Y2Ru3PtSi4 [P-4m2], neutral Ru vacancy (site 1 of 3), 30-atom cell, from the pure elements by r²SCAN-L (remark: doubtful: it includes the strain energy of another functional's geometry) => defect formation energy 2.2 eV
Mn3Cu4Ge2 [P-62m] by r2SCAN => volume 13 Å³/atom
Ag2PdF4, slab cut parallel to the (010) plane, slab thickness of about 9 Å, surface indexed in the ordered cell by BLYP => electron affinity 4.3 eV
stannite Cu2ZnGeSe4 [I-42m], Li_Zn defect, 1 out of 4 by vdW-DF2 => theoretical gap between filled and empty levels 0.000 eV
Cs2TiF4Cl2 [C2/m], (010) surface, 6.9 Å film by LDA => theoretical smallest direct gap 3.339 eV
Ag5Cu, slab cut parallel to the (010) plane, film thickness ca. 8 Å, Miller–Bravais indices {11-20} in the hexagonal parent, Zn substitution at the outermost Ag positions by PBEsol => density of states within about 0.2 eV of the Fermi level 0.362 states/eV per atom
cubic AgS2 [Pa-3], V_S^0 defect, S-rich case, periodic cell with 24 atoms by HSE06 (remark: doubtful: it includes the strain energy of another functional's geometry) => defect formation energy 1.0 eV
InAl3BAs5 [R3m], (11-20) surface, 5.9 Å film by HISS => ionization energy 5.2 eV
tetragonal Hf2Ti2BiSb [I4mm] by HSE06 => density of states within about 0.4 eV of the Fermi level 0.487 states/eV per atom
rhombohedral BaPdLiZn [R3m] by HSE06 => volume 25 Å³/atom
cubic HfNiGe [F-43m], (110) face, 10.2 Å thick layer by r²SCAN+rVV10 => work function 4.2 eV
ZrPd2Sb [P63/mmc], neutral Sb-on-Pd antisite, 32-atom cell by r²SCAN+SOC => density of states within about 0.4 eV of the Fermi level 0.415 states/eV per atom
tetragonal SrNiSi3 [I4mm], Al_Si defect (5-fold site), 1 out of 27 by HSE06 (remark: doubtful: it includes the strain energy of another functional's geometry) => substitution energy 0.2 eV
orthorhombic La2CuSn6 [Amm2], (010) face, 8.9 Å thick layer by HSE06 => work function 4.0 eV
tetragonal Rh4CoGa5 [P4/mmm], (110) face, 6.3 Å thick layer by PBEsol => net moment 0.0 μB/atom
rhombohedral Ba6Ni5O15 [R32], V_Ni^0 defect (site 1 of 3), 26-atom supercell by PBEsol+DMFT => largest lasting moment of a d shell in the paramagnet 0.046 μB, largest instantaneous moment of a d shell 1.148 μB